DFT results

| crystal | case | theory | remark | result |
|---|---|---|---|---|
| Ti(N(CH3)2)4 adsorbed on Si-terminated C54-TiSi2(111) precovered with 8.8 Cl per nm² | 1.82 nm² cell | rev-vdW-DF2 | the surface itself rearranges; an adsorbed state may be short-lived; only a state on top of the layer, and a chemisorbed one may have been missed; may include a further rebuilding of the surface | Bader charge on the adsorbate (net) 0.35 e; adsorption-induced work function change -0.85 eV; highest unscaled harmonic adsorbate frequency ω_max 3020 1/cm |
| CCHCH(O)CHC/Ir(111) | - | rev-vdW-DF2 | - | Bader charge on the adsorbate (net) -1.04 e; Δφ on adsorption at 1.03 nm² per adsorbate -0.54 eV; highest unscaled harmonic adsorbate frequency ω_max 3042 1/cm |
| BN adsorbed on Al/Sc-terminated Al3Sc(111) | - | rev-vdW-DF2 | - | Bader charge on the adsorbate (net) -2.62 e; Δφ on adsorption at 1.16 nm² per adsorbate -0.08 eV; highest unscaled harmonic adsorbate frequency ω_max 1224 1/cm |
| NBN adsorbed on Mo(110) | - | rev-vdW-DF2 | - | Bader charge on the adsorbate (net) -1.90 e; Δφ on adsorption at 1.12 nm² per adsorbate 0.03 eV; highest unscaled harmonic adsorbate frequency ω_max 1193 1/cm |